low-density a-InGaZnO4 model with ρ = 5.53 g·cm⁻³, O atom (bonded to 1 In, 1 Ga and 1 Zn; 2.73 Å from the defect) at an O vacancy (charge +2; the missing O was bonded to 2 In, 1 Ga and 1 Zn; nearest metals Ga at 2.0 Å, Zn at 2.0 Å, In at 2.2 Å, In at 2.7 Å and In at 2.8 Å)
functional: LAK on r2SCAN geometries
remark: such values missed their lab check; a learned potential made the glass
¹⁷O quadrupole coupling constant (C_Q): 4.88 MHz